First-principles data

At the r²SCAN+SOC level, the (110) surface of Sc4Te4Se (C2/m) (7.5 Å film) shows a density of electronic states g(E) within roughly 0.2 eV on either side of the Fermi level of 0.650 states/eV per atom. According to rev-vdW-DF2, the (10-10) surface of Mg2Rh (P-62m) (19.4 Å film) has a density of electronic states g(E) within roughly 0.2 eV on either side of the Fermi level of 0.353 states/eV per atom. At the LDA level, Mg3 Pd1 (P63/mmc, No. 194) shows a density of electronic states g(E) within roughly 0.2 eV on either side of the Fermi level of 0.448 states/eV per atom. At the r²SCAN level, Au2 Ga2 Sc1 Y1 (P-3m1, No. 164) shows a density of electronic states g(E) within roughly 0.2 eV on either side of the Fermi level of 0.344 states/eV per atom. According to r²SCAN+SOC, the (110) surface of Sr5Au4Ge (P4/mmm) (10.6 Å film) has a density of electronic states g(E) within roughly 0.2 eV on either side of the Fermi level of 0.591 states/eV per atom. According to vdW-DF-cx, Rb2CrCl4 (dirubidium chromium tetrachloride) (I4/mmm, No. 139) has a density of electronic states g(E) within roughly 0.2 eV on either side of the Fermi level of 0.131 states/eV per atom, an electron spin polarization in an energy window around E_F of 100 % and a maximum site-projected spin moment of 3.657 μ_B. Experiment gives Rb2CrCl4 (I4/mmm) an ordered moment of 3.8 μB (K2NiF4 type, for Cr, 4.3 K, neutron scattering). At the r²SCAN level, a (110) film of Ni3InAl2 (about 8 Å thick (on the ordered crystal's own axes)) shows a density of electronic states g(E) within roughly 0.2 eV on either side of the Fermi level of 0.464 states/eV per atom. According to r²SCAN, Fe1 Rh1 Ta4(101) (P4/mcc, No. 124) (7.8 Å film) has a density of electronic states g(E) within roughly 0.2 eV on either side of the Fermi level of 0.998 states/eV per atom. At the PBEsol level, a thin film exposing the (100) face of Ge1 Ru2 Si1 Y1 (about 8 Å thick) shows a density of electronic states g(E) within roughly 0.2 eV on either side of the Fermi level of 0.803 states/eV per atom. According to HSE06, Rh1 Ru1 Sn1 Y1(110) (F-43m, No. 216) (9.2 Å film) has a density of electronic states g(E) within roughly 0.2 eV on either side of the Fermi level of 0.330 states/eV per atom. According to r²SCAN, Ag1 Mg7 Pd2(11-20) (P3m1, No. 156) (6.9 Å film) (remark: doubtful: the cell's symmetry or starting geometry may have kept it from a lower structure) has a density of electronic states g(E) within roughly 0.2 eV on either side of the Fermi level of 0.468 states/eV per atom. At the HSE06 level, In4 Mg5 Pd4(101) (I4/m, No. 87) (9.9 Å film) shows a density of electronic states g(E) within roughly 0.2 eV on either side of the Fermi level of 0.337 states/eV per atom. According to PBEsol, the (11-20) surface of Nb3WC4 (R-3m) (4.7 Å film) has a density of electronic states g(E) within roughly 0.2 eV on either side of the Fermi level of 0.574 states/eV per atom. At the SOGGA level, Ni4 P2 Ti1(001) (P42/mnm, No. 136) (5.3 Å film) shows a density of electronic states g(E) within roughly 0.2 eV on either side of the Fermi level of 1.041 states/eV per atom. At the PBEsol level, TiAlN (I-4m2) shows a density of electronic states g(E) within roughly 0.2 eV on either side of the Fermi level of 0.669 states/eV per atom, an elastic stiffness coefficient c11 of 191.9 GPa, an elastic stiffness coefficient c12 of 191.9 GPa, an elastic stiffness coefficient c13 of 129.3 GPa, an elastic stiffness coefficient c33 of 247.5 GPa and an elastic stiffness coefficient c44 of 16.75 GPa. According to r²SCAN+rVV10, an atomically thin sheet of Mo1 Se8 Ti1 Zr2 (C2/m, No. 12) (2 layers) has a density of electronic states g(E) within roughly 0.2 eV on either side of the Fermi level of 0.496 states/eV per atom. At the r²SCAN level, Ir1 O5 Ti2(100) (C2/m, No. 12) (9.6 Å film) shows a density of electronic states g(E) within roughly 0.2 eV on either side of the Fermi level of 0.207 states/eV per atom and a maximum site-projected spin moment of 0.094 μ_B. According to r²SCAN, Co5 Mo1 Pt6(001) (Immm, No. 71) (5.7 Å film) (remark: doubtful) has a density of electronic states g(E) within roughly 0.2 eV on either side of the Fermi level of 0.786 states/eV per atom, an electron spin polarization in an energy window around E_F of -43.48 % and a maximum site-projected spin moment of 2.116 μ_B. At the r²SCAN level, Co1 Pt4(10-11) (R-3m, No. 166) (4.7 Å film) shows a density of electronic states g(E) within roughly 0.2 eV on either side of the Fermi level of 0.985 states/eV per atom, an electron spin polarization in an energy window around E_F of -26.10 % and a maximum site-projected spin moment of 2.284 μ_B. According to PBEsol, Ni4 Pd1 S8(001) (F-43m, No. 216) (14.2 Å film) has a density of electronic states g(E) within roughly 0.2 eV on either side of the Fermi level of 0.532 states/eV per atom. According to PBEsol+SOC, Eu1 Hg1 Pb1 (P63mc, No. 186) (remark: doubtful: the average over energy may be far from the value at the Fermi level itself, and can even change the other way) has a density of electronic states g(E) within roughly 0.2 eV on either side of the Fermi level of 1.391 states/eV per atom. At the N12 level, Pt2 Sn1 Y2(100) (P4/mbm, No. 127) (11.4 Å film) (remark: doubtful) shows a density of electronic states g(E) within roughly 0.2 eV on either side of the Fermi level of 0.486 states/eV per atom. At the PBEsol level, Cu2 Sc2 Sn1(101) (P4/mbm, No. 127) (9.3 Å film) shows a density of electronic states g(E) within roughly 0.2 eV on either side of the Fermi level of 0.804 states/eV per atom. According to r²SCAN+rVV10+SOC, Bi1 Ge1 Y1(001) (Cmcm, No. 63) (10.4 Å film) has a density of electronic states g(E) within roughly 0.2 eV on either side of the Fermi level of 0.437 states/eV per atom. According to LDA, the (110) surface of Sc8AgGa2 (C2/m) (13.3 Å film) has a density of electronic states g(E) within roughly 0.2 eV on either side of the Fermi level of 1.315 states/eV per atom. At the BLYP level, the (100) surface of IrPd2Zn5 (I4/mmm) (9.7 Å film) (remark: doubtful) shows a density of electronic states g(E) within roughly 0.2 eV on either side of the Fermi level of 0.389 states/eV per atom. According to HISS, Al1 Co3 (Fm-3m, No. 225) (remark: doubtful: the cells may be in different spin or electronic states, so their differences needn't come from the stated change) has a density of electronic states g(E) within roughly 0.2 eV on either side of the Fermi level of 0.301 states/eV per atom, an electron spin polarization in an energy window around E_F of -26.51 % and a maximum site-projected spin moment of 2.126 μ_B. At the LDA level, Al2 Au2 Zn1(100) (Pmmn, No. 59) (10.7 Å film) shows a density of electronic states g(E) within roughly 0.2 eV on either side of the Fermi level of 0.303 states/eV per atom. According to HSE12, Ag9 Cu1(101) (P4/m, No. 83) (6.8 Å film) (remark: doubtful: the k-mesh, or the interpolation on it, may be too coarse) has a density of electronic states g(E) within roughly 0.2 eV on either side of the Fermi level of 0.213 states/eV per atom. At the HSE06 level, In2 Pt1 Sc1(100) (I4/mmm, No. 139) (4.5 Å film) (remark: doubtful) shows a density of electronic states g(E) within roughly 0.2 eV on either side of the Fermi level of 0.582 states/eV per atom. At the PBEsol level, Cu1 Ge2 La1 Ni1(100) (P4/nmm, No. 129) (8.4 Å film) shows a density of electronic states g(E) within roughly 0.2 eV on either side of the Fermi level of 0.623 states/eV per atom. At the PBEsol level, a thin film exposing the (100) face of Ag1 Ca1 Pd1 Si2 (about 10 Å thick, with Cd for the outermost Ag) shows a density of electronic states g(E) within roughly 0.2 eV on either side of the Fermi level of 0.455 states/eV per atom.